Computed values

According to r2SCAN-D4//PBE0-D3(BJ), the gas-phase reaction Mo(O)Me4 → Mo(O)Me3 + Me has a bond dissociation enthalpy at 298 K of 130.3 kJ mol⁻¹.

According to r2SCAN on r2SCAN+rVV10 geometries, a surface Ta atom (bonded to 5 C; 0.2 Å below the surface's top heavy atom; one of 13 alike) of bare TaC(100) has a ground-state QTAIM charge of Ta of 1.89 e and a Bader atomic charge q(Ta) in the core-hole final state, hole charge counted of 1.36 e.